Computed values

1. Pt$_{2}$SiGe$_{2}$ (Cm, monoclinic): BLYP (remark: doubtful: it includes the strain energy of another functional's geometry) formation energy -0.1 eV atom⁻¹
2. ordered ZnS$_{0.2}$Te$_{0.8}$ (R3m, rhombohedral): SCAN (remark: doubtful: it includes the strain energy of another functional's geometry) formation energy -0.5 eV atom⁻¹
3. NbPd$_{4}$ (I4/m, tetragonal): LAK (remark: doubtful: it includes the strain energy of another functional's geometry) formation energy -0.2 eV atom⁻¹
4. MgPtPdAl (F$\bar{4}$3m, cubic): DFT-PBEsol formation energy -0.9 eV atom⁻¹
5. MgTiRhIn (F$\bar{4}$3m, cubic): LAK formation energy -0.4 eV atom⁻¹
6. Ti$_{3}$MoCuNi (I4/mmm, tetragonal): r2SCAN+rVV10 formation energy -0.2 eV atom⁻¹
7. SrRu2GeAs (I4mm): DFT-PBEsol formation energy -0.6 eV atom⁻¹
8. RbLiGeF$_{6}$ (P312, trigonal): DFT (LDA) (remark: doubtful: it includes the strain energy of another functional's geometry) formation energy -2.9 eV atom⁻¹